Computed values

Calculations on an O atom (of a hydroxyl; neighbours Ga at 1.84 Å (which has 4 O), In at 2.17 Å (6 O); H at 0.997 Å; 1.0 Å from the defect) at interstitial H (charge +1; as a hydroxyl; nearest metals Zn at 2.4 Å, Ga at 2.4 Å, In at 2.7 Å, Zn at 3.1 Å and In at 3.1 Å) in amorphous In-Ga-Zn oxide (In:Ga:Zn = 1:3:2) (1 eV broadening, energy scale calibrated to ZnO's measured peak) with LAK with a full core hole on r²SCAN geometries (remark: not checked against measurements; a learned potential made the glass) yield an O K-edge absorption cross section at the 1st of 3 peaks of 0.71 Mb, a X-ray absorption cross-section σ at the 2nd of 3 O K-edge peaks of 1.30 Mb and a peak absorption cross section σ_peak at the oxygen K edge (3rd peak out of 3) of 0.48 Mb.